DFT results

YNb₂Si₂C (No. 123) was studied in r2SCAN+rVV10, where its highest ⁹³Nb NQR transition frequency ν_NQR equals 23.83 MHz.